When SiH(NMe2)3 adsorbed on Si(111), with one Cl on each top Si atom (0.87 intact molecules per nm²) is calculated with r2SCAN+rVV10 (remark: the gap nearly closes, so it's sensitive to the cell and method), the substrate deformation energy E_def,sub is 0.00 eV, the adsorbate preparation energy is 0.01 eV, the interaction energy of adsorbate and substrate frozen in their adsorbed geometries is -0.48 eV and the dispersion component of the adsorption energy from the nonlocal correlation functional is -0.37 eV.
When CoCp2 adsorbed on bare monoclinic HfO2(001) (0.95 intact molecules per nm²) is calculated with r2SCAN+rVV10 (remark: partly dissociated, with a bond stretched by over 18%; the surface is metastable, as it has a lower form; a bond of the surface opens), the substrate deformation energy E_def,sub is 0.66 eV, the adsorbate preparation energy is 2.27 eV, the interaction energy of adsorbate and substrate frozen in their adsorbed geometries is -4.28 eV and the dispersion component of the adsorption energy from the nonlocal correlation functional is -0.76 eV.
When PH3 adsorbed on Ge(100)-(2×1), with one SH and one H on each dimer, and every SH on the same side of the row (coverage 0.78 per nm², intact) is calculated with r2SCAN+rVV10, the substrate deformation energy E_def,sub is 0.03 eV, the adsorbate preparation energy is 0.00 eV, the interaction energy of adsorbate and substrate frozen in their adsorbed geometries is -0.26 eV, the dispersion component of the adsorption energy from the nonlocal correlation functional is -0.15 eV, the ΔE_ZPE on adsorption is 0.04 eV and the highest adsorbate harmonic frequency is 2408 cm-1.